Computed values

## AgAu5 (Cm)
r²SCAN results
resistivity–mean free path product along the worst axis: 11.2 ×10⁻¹⁶ Ω m²

## LaFeSi2 (R-3m)
r²SCAN results
resistivity–mean free path product along the worst axis: 36.4 ×10⁻¹⁶ Ω m²

## Y₂HfAg (#123)
r²SCAN results
resistivity–mean free path product along the worst axis: 20.7 ×10⁻¹⁶ Ω m²

## MgV4AlC2 (P-6m2)
r²SCAN results
resistivity–mean free path product along the worst axis: 35.7 ×10⁻¹⁶ Ω m²

## ScCu₂Al₂ (#139)
r²SCAN results
resistivity–mean free path product along the worst axis: 14.5 ×10⁻¹⁶ Ω m²

## EuAgP (#194)
r²SCAN results
resistivity–mean free path product along the worst axis: 386 ×10⁻¹⁶ Ω m²
current spin polarisation P: 100 %

## TaAu₃ (#123)
r²SCAN results
resistivity–mean free path product along the worst axis: 14.0 ×10⁻¹⁶ Ω m²

## CdPa4O10 (I4/m)
r²SCAN results
resistivity–mean free path product along the worst axis: 143 ×10⁻¹⁶ Ω m²
current spin polarisation P: 100 %

## Zr₆RuN₄ (#63)
r²SCAN results
resistivity–mean free path product along the worst axis: 30.7 ×10⁻¹⁶ Ω m²

## Sr₄Rh₂Ga₃ (#12)
r²SCAN results
resistivity–mean free path product along the worst axis: 33.8 ×10⁻¹⁶ Ω m²

## Rh3Al4 (R-3m)
r²SCAN results
resistivity–mean free path product along the worst axis: 18.4 ×10⁻¹⁶ Ω m²

## Pd₇SnP₂ (#139)
r²SCAN results
resistivity–mean free path product along the worst axis: 29.3 ×10⁻¹⁶ Ω m²

## PdSnTe (Pbca)
r²SCAN results
resistivity–mean free path product along the worst axis: 128 ×10⁻¹⁶ Ω m²

## Ta₂AlC MAX phase (#194)
r²SCAN results
resistivity–mean free path product along the worst axis: 49.3 ×10⁻¹⁶ Ω m²

## Rh₅ZnIn₄ (#123)
r²SCAN results
resistivity–mean free path product along the worst axis: 26.3 ×10⁻¹⁶ Ω m²

## Sr₃Rh₂Sb₃ (#63)
r2SCAN+rVV10 results
resistivity–mean free path product along the worst axis: 40.5 ×10⁻¹⁶ Ω m²

## Ta₃Pd₂Pt₂ (#65)
r²SCAN results
resistivity–mean free path product along the worst axis: 34.9 ×10⁻¹⁶ Ω m²

## Sc₆RhAu₅ (#65)
r²SCAN results
resistivity–mean free path product along the worst axis: 15.3 ×10⁻¹⁶ Ω m²

## Ba2MgAl7 (P-4m2)
r²SCAN results
resistivity–mean free path product along the worst axis: 130 ×10⁻¹⁶ Ω m²

## Zr₂Cu₂Ga₃ (#63)
r²SCAN results
resistivity–mean free path product along the worst axis: 48.4 ×10⁻¹⁶ Ω m²

## Pr₂Ni₂Sn (#71)
r²SCAN results
resistivity–mean free path product along the worst axis: 21.9 ×10⁻¹⁶ Ω m²

## In₂GaSn (#123)
r²SCAN results
resistivity–mean free path product along the worst axis: 8.29 ×10⁻¹⁶ Ω m²

## Sc₈Fe₂Ag (#44)
r²SCAN results
resistivity–mean free path product along the worst axis: 84.8 ×10⁻¹⁶ Ω m²

## ordered Hf₀.₅Ti₀.₅C (#166)
r²SCAN results
resistivity–mean free path product along the worst axis: 26.0 ×10⁻¹⁶ Ω m²

## ordered Hf₀.₅Zr₄.₅Al (#123)
r²SCAN results
resistivity–mean free path product along the worst axis: 25.8 ×10⁻¹⁶ Ω m²

## Y₂Rh (#12)
r²SCAN results
resistivity–mean free path product along the worst axis: 26.7 ×10⁻¹⁶ Ω m²
current spin polarisation P: 1 %

## La₃PdPt₂ (#167)
r²SCAN results
resistivity–mean free path product along the worst axis: 23.5 ×10⁻¹⁶ Ω m²

## Y₂Rh₃Ge₅ (#72)
r²SCAN results
resistivity–mean free path product along the worst axis: 32.8 ×10⁻¹⁶ Ω m²
current spin polarisation P: 3 %

## Pd₄Ag₃Sb (#139)
r²SCAN results
resistivity–mean free path product along the worst axis: 18.0 ×10⁻¹⁶ Ω m²

## WCr₈ (#139)
r²SCAN results
resistivity–mean free path product along the worst axis: 36.0 ×10⁻¹⁶ Ω m²

## RhPt₆Cu₂ (#136)
r²SCAN results
resistivity–mean free path product along the worst axis: 13.7 ×10⁻¹⁶ Ω m²

## Ta₂Zn₃Al (#194)
r²SCAN results
resistivity–mean free path product along the worst axis: 23.8 ×10⁻¹⁶ Ω m²